Cl₂K₄O in I4/mmm | DFT-PBEsol | compression modulus: 19 GPa
SrWS4 in I41/a | PBE0+SOC | compression modulus: 33 GPa
Mg₂S₃Te₂Zn₃ in R3m | DFT-PBEsol | compression modulus: 55 GPa
La3FeGe in P4mm | DFT-HSE06 | compression modulus: 51 GPa
Ti2FeIr2PtAl2 in P-4m2 | DFT-PBEsol | compression modulus: 230 GPa
B₆PSb₅ in P31m | DFT-PBEsol | compression modulus: 115 GPa
Ca₃GeO₈SiSr in C2 | HISS | compression modulus: 102 GPa
CsIrS2 in R-3m | PET-MAD-S 1.6 (machine-learned potential) | compression modulus: 71 GPa